First-principles data

r2SCAN gives Ru substituting for Al at the Σ5 (310)[001] symmetric tilt grain boundary in RuAl with the CsCl structure (aluminum site, 0.9 Å from the GB plane, single antisite in a boundary cell of 0.84 nm²) (remark: not checked against measurements) an E<sub>seg</sub> vs. substitutional solute in bulk RuAl (E<sub>seg</sub> < 0: segregation favored) of -0.01 eV.